Computed values

Task: estimate the r²SCAN result for Na3Ca2Ti3O8 in R-3m.
Answer: largest atom-resolved magnetic moment 0.68 μ_B, magnetisation μ_0M 0.00 T and energy gain of the FM state over the most stable alternative spin configuration -3 meV per magnetic atom